Simulation summary

Ca7Pb6La2Ge6Si3O34 (Pm)
functional: DD-RSH-CAM with r²SCAN's spin-orbit coupling
calculated band gap: 5.2 eV

Ba1 Pb1 S3 (Pnma)
functional: hybrid DFT (HSE06)
calculated band gap: 0.5 eV

tetragonal BaO2 (I4/mmm)
functional: hybrid DFT (HSE06)
calculated band gap: 3.8 eV

Au1 Cu2 Se4 V1 (P3₁)
functional: hybrid DFT (HSE06)
calculated band gap: 1.6 eV

CrFeNi2B4 (Pmm2)
functional: DFT (r2SCAN)
calculated band gap: 0.0 eV

Cs1 H2 I2 Rb3 Se2 (R-3m)
functional: hybrid DFT (HSE06)
calculated band gap: 4.1 eV

BeWO4 (F-43m)
functional: hybrid DFT (HSE06)
calculated band gap: 6.3 eV

B22 P4 S3 (R-3m)
functional: hybrid DFT (HSE06)
calculated band gap: 3.0 eV

S2 Sb1 (C2/m)
functional: DD-r²SCANH with spin-orbit coupling
calculated band gap: 1.7 eV

Al2 Ga1 Ge1 N1 O5 (Cm)
functional: hybrid DFT (HSE06)
calculated band gap: 3.8 eV

As1 Cd2 Ge2 P3 (Pc)
functional: G0W0 with spin-orbit coupling
calculated band gap: 1.5 eV

Ge2 O7 Pb2 Sr1 (R-3c)
functional: DFT (r2SCAN)
calculated band gap: 3.8 eV

Cs4 Fe1 Ir1 O6 (C2)
functional: r²SCAN+U
calculated band gap: 1.1 eV

Al2TeSe4 (I4/m)
functional: DD-r²SCANH with spin-orbit coupling
calculated band gap: 2.2 eV

As1 Cd1 Ga1 S1 (Pmn2₁)
functional: hybrid DFT (HSE06)
calculated band gap: 1.6 eV

Ga1 O6 Sc3 (R-3)
functional: hybrid DFT (HSE06)
calculated band gap: 6.3 eV

Cd1 In1 K1 Sb2 (Pnma)
functional: rev-vdW-DF2
calculated band gap: 0.0 eV

HgSnSe2 (P3m1)
functional: hybrid DFT (HSE06)
calculated band gap: 0.7 eV

Br3 Nb1 Se1 (P2/c)
functional: hybrid DFT (HSE06)
calculated band gap: 1.7 eV

HfZr2TiO8 (P21)
functional: DD-r²SCANH with spin-orbit coupling
calculated band gap: 4.6 eV

B32 Lu6 Re3 Th2 V5 (Pm)
functional: DFT (r2SCAN)
calculated band gap: 0.0 eV

As4 Cd1 Ge2 Mg1 (I-4)
functional: hybrid DFT (HSE06)
calculated band gap: 1.1 eV

O2 Sr1 (I4/mmm)
functional: hybrid DFT (HSE06)
calculated band gap: 4.7 eV

Al2 Ge2 Hg1 O6 (P-31m)
functional: hybrid DFT (HSE06)
calculated band gap: 2.7 eV

Cu2Pt4SiB2S10 (Pmna)
functional: hybrid DFT (HSE06)
calculated band gap: 1.6 eV

Cd1 Ge1 Rb2 Te4 (I-42m)
functional: hybrid DFT (HSE06)
calculated band gap: 1.5 eV

Co4 La1 Sb9 Sn3 (P1)
functional: hybrid DFT (HSE06)
calculated band gap: 0.1 eV

In1 Rb1 Sb4 (C2)
functional: r²SCAN+rVV10
calculated band gap: 1.3 eV

Cl3 Mo2 S4 Sc1 (P312)
functional: hybrid DFT (HSE06)
calculated band gap: 2.1 eV

Bi1 In1 Se2 (P6₃/mmc)
functional: hybrid DFT (HSE06)
remark: without spin-orbit coupling
calculated band gap: 0.0 eV

GeAsTe (Pnna)
functional: HSE06+D3
calculated band gap: 1.1 eV

Cd2ZnGaSi2As5S (P1)
functional: HSEsol
calculated band gap: 1.6 eV